Simulation summary

Compound, Space group, System, Theory, Remark, Result
zincblende Si0.5Ge0.5, -, "biaxially strained by +1.6% in the (001) plane, cell otherwise fixed", optB88-vdW, -, E_strain 5.797 meV/atom; average of the two in-plane principal stresses (tension taken as positive) 2.522 GPa
LaYAu2Bi4, "P4mm, #99", [100] axis strained uniaxially by +1%, PET-OMat-S (machine-learned potential), -, E_strain 0.458 meV/atom; uniaxial stress σ (positive in tension) 0.504 GPa
In5P4As, R3m, -1.5% biaxial strain in the (0001) plane, PBE+D3, -, E_strain 4.839 meV/atom; average of the two in-plane principal stresses (tension taken as positive) -1.973 GPa
ordered In0.5Ga0.5P0.5Sb0.5, "Pmm2, #25", under biaxial strain of +2.4% in the (100) plane, GGA-PBE, -, E_strain 10.82 meV/atom; average of the two in-plane principal stresses (tension taken as positive) 2.532 GPa
Fe3PtNi3, "R3m, #160", under biaxial strain of +1.2% in the (0001) plane, EAM (force field), -, E_strain 3.066 meV/atom; average of the two in-plane principal stresses (tension taken as positive) 3.381 GPa
BiTeCl, "P63mc, #186", [0001] axis strained uniaxially by -0.75%, MACE-MPA-0+D3(BJ) (machine-learned potential), -, E_strain 0.129 meV/atom; uniaxial stress σ (positive in tension) -0.172 GPa
K4AgAuSbAs, "Cm, #8", under biaxial strain of +1.5% in the (001) plane, PET-OMAD-S (machine-learned potential), -, E_strain 1.478 meV/atom; average of the two in-plane principal stresses (tension taken as positive) 0.510 GPa
ReSb4, "P-1, #2", under biaxial strain of +1% in the (100) plane, PET-OMat-S (machine-learned potential), -, E_strain 2.283 meV/atom; average of the two in-plane principal stresses (tension taken as positive) 1.349 GPa
ordered W0.5Mo0.5, "R3, #146", under biaxial strain of -3.6% in the (10-10) plane, MACE-MPA-0 (machine-learned potential), -, E_strain 38.27 meV/atom; average of the two in-plane principal stresses (tension taken as positive) -12.17 GPa
Mg3ZnO4, P4/mmm, -3.6% uniaxial strain along [001], GGA-PBE, -, E_strain 9.392 meV/atom; uniaxial stress σ (positive in tension) -8.901 GPa
KMgSb, "P4/nmm, #129", under biaxial strain of -3% in the (110) plane, r²SCAN+D4, -, E_strain 20.07 meV/atom; average of the two in-plane principal stresses (tension taken as positive) -2.033 GPa
ordered InAs0.5Sb0.5, "P3m1, #156", [0001] axis strained uniaxially by -3%, GGA-PBE, -, E_strain 7.810 meV/atom; uniaxial stress σ (positive in tension) -2.355 GPa
In4GaAlSb6, "Cm, #8", [100] axis strained uniaxially by +3%, PET-OMat-S+D3(BJ) (machine-learned potential), -, E_strain 3.389 meV/atom; uniaxial stress σ (positive in tension) 1.147 GPa
Cd2ZnS2Se, P3m1, +2.25% biaxial strain in the (0001) plane, Stillinger-Weber (force field), -, E_strain 10.53 meV/atom; average of the two in-plane principal stresses (tension taken as positive) 3.044 GPa
tetragonal Sr2MgWO6, -, under biaxial strain of +2% in the (001) plane, GGA-PBEsol, -, E_strain 6.810 meV/atom; average of the two in-plane principal stresses (tension taken as positive) 4.551 GPa
ordered PbSe0.875Te0.125, "C2/m, #12", "biaxially strained by +2% in the (100) plane, cell otherwise fixed", GGA-PBEsol, -, E_strain 7.687 meV/atom; average of the two in-plane principal stresses (tension taken as positive) 2.138 GPa
ordered Ge0.25Si0.75O2, "C2/m, #12", under biaxial strain of +1.5% in the (100) plane, GGA-PBE, doubtful, E_strain 5.805 meV/atom
layered α-LiAlO2, -, under biaxial strain of +1% in the (11-20) plane, GGA-PBEsol, -, E_strain 1.699 meV/atom; average of the two in-plane principal stresses (tension taken as positive) 3.284 GPa
beta-Si3N4, -, [11-20] axis strained uniaxially by +2.4%, GGA-PBEsol, -, E_strain 5.826 meV/atom; uniaxial stress σ (positive in tension) 7.580 GPa
Cs2NiO2, "I4/mmm, #139", "biaxially strained by -2.4% in the (001) plane, cell otherwise fixed", SevenNet-l3i5+D3(BJ) (machine-learned potential), -, E_strain 4.856 meV/atom; average of the two in-plane principal stresses (tension taken as positive) -1.299 GPa
SnPbSeTe, "R3m, #160", [0001] axis strained uniaxially by -3.6%, LDA, -, E_strain 5.580 meV/atom; uniaxial stress σ (positive in tension) -1.722 GPa
ordered Ga0.25Al0.75N, "P-4m2, #115", under biaxial strain of -2.4% in the (110) plane, GGA-PBEsol, -, E_strain 11.25 meV/atom; average of the two in-plane principal stresses (tension taken as positive) -7.185 GPa
TaW6, "I4/mmm, #139", under biaxial strain of -1.5% in the (001) plane, EAM (force field), -, E_strain 11.37 meV/atom; average of the two in-plane principal stresses (tension taken as positive) -7.558 GPa
ordered In0.5Al0.5P, "P-4m2, #115", [110] axis strained uniaxially by -0.5%, GFN1-xTB (tight binding), -, E_strain 0.105 meV/atom; uniaxial stress σ (positive in tension) -0.281 GPa